DFT-HSE06 predicts that CsLi2Sb [Pmmn, no. 59] has a computed lowest direct bandgap of 1.45 eV.
DFT-r2SCAN predicts that the Au7Tl2 (01-18) surface [R-3m, no. 166] has a work function Φ of 4.19 eV.
DFT-r2SCAN predicts that the Mn5Co6Ge (10-13) surface [P-3m1, no. 164] has a γ_surf of 2.27 J/m2.
DFT-r2SCAN predicts that Th4Ge3Se [I4/mmm] has a shear modulus G of 52 GPa and a Young's modulus of 131 GPa.
DFT-r2SCAN predicts that the Ta2CoB2 (201) surface [P4/mbm, no. 127] has a work function Φ of 4.58 eV.
r2SCAN+rVV10 gives CdSnP2 chalcopyrite an energy of the α-NaFeO2-type polymorph relative to this structure of 173 meV per atom.
PBEsol+DMFT at 600 K, paramagnetic predicts that Cu6FeO8 [Fm-3m, no. 225] (double counting: following, kelvin: 600) has a paramagnetic DMFT band gap of 0.0 eV, a maximum single-axis long-lived local moment of the paramagnetic phase from DMFT of 4.80 Bohr magnetons and a highest DMFT-calculated instantaneous local moment along the quantization axis of 4.80 Bohr magnetons.
DFT-r2SCAN gives ZnMoN2 [P63mc] a crystal density of 7.52 g/cc and an E_coh per atom of 4.59 eV/atom.
HSE06+D3 gives C16H12N2ClF [P-1, no. 2] a net spin moment of 0.00 μB/atom.
r2SCAN+U predicts that Sr5Mn5O13 [P4/m] has a crystal density of 5.40 g/cc and a decomposition energy (negative if stable) of 4 meV per atom.
spin-polarised G0W0@r2SCAN gives orthorhombic CrVO4 [Cmcm] (start: r²SCAN) an energy separation from the CBM up to the lowest empty d state in one-shot GW on r2SCAN of 0.00 eV.
DFT-r2SCAN gives Tm2S3 [Ia-3] (remark: 4f levels left out) a computed energy band gap of 2.64 eV. Experiment gives Tm2S3 (cubic) a band gap of 2.43 eV.
r2SCAN+rVV10 gives the ZnIn2SnP4 (211) surface [I-42m, no. 121] a γ_surf of 0.96 J/m2.
DFT-r2SCAN gives Fe2Co5Si [P4/mmm, no. 123] a crystal density of 8.14 g/cc, a decomposition energy (negative if stable) of 35 meV per atom, an E_coh per atom of 4.93 eV/atom and a density of states at the Fermi level of 0.69 per eV per atom.
DFT-r2SCAN gives Sm2MnTiO6 [P21/c] (remark: 4f levels left out) a computed energy band gap of 1.35 eV.
diffusion Monte Carlo on cohesion (with LDA's fixed nodes) gives NaCl-type BaTe an E_coh (DMC) of 4.34 eV/atom. As measured, it has a cohesive energy of 707 kJ/mol (heats of formation).